Crystal	Case	Method	Remark	Fraction of the surface covered by the molecules' van der Waals spheres	Diameter of the widest opening [Å]	Mean height of the molecules' top atoms above the surface [Å]
bare Ru(0001)	inhibitor layer of pivalic acid (bound by tBuCOOH → C5H9O2* + ½ H2), 1.57 nm² cell, 0.6 molecules per nm²	r2SCAN+rVV10	-	0.19	8.8	5.9
OH-terminated amorphous SiO2 (4.1 OH nm⁻²)	inhibitor layer of (dimethylamino)dimethyl(octyl)silane (bound by SiMe2(nOct)(NMe2) + H* → SiC10H23* + C2H7N), 1.45 nm² surface unit cell, packing density 0.7 molecules/nm²	r2SCAN+rVV10	one patch of a glass that a learned potential made; the slab has a lower form	0.48	6.3	3.7